[r²SCAN] Ga2AlSb3S9, 2D sheet: calculated band gap = 1.08 eV